Calculated properties

| formula | symmetry | case | theory | result |
|---|---|---|---|---|
| TiRu3O8 | Cmmm | N substituting for O (site 3 of 3), 1 in 16 | DFT-PBEsol | a 6.593 Å; length of lattice vector b 6.591 Å; c-axis length 5.731 Å; ⟨d_NN⟩ (dopant site, 3-fold coordination) 1.875 Å; relative change in volume per atom -0.098 % |
| zinc-blende NbN | F-43m | (110) slab, 8.4-Å-thick slab | DFT (LDA) | average DOS within approximately ±0.2 eV of the Fermi level 0.625 states/eV per atom |